crystal; case; theory; remark; transition level below conduction band (+2/0) [eV]; transition level below conduction band (+2/0, after any downhill hop at each charge) [eV]
an O vacancy holding two H in amorphous InGaZnO4 of low density (4.75 g/cm³); mean over sites; r2SCAN; "a learned potential made the glass; not checked against measurements; the RPA puts such levels lower in energy"; -0.34; -0.28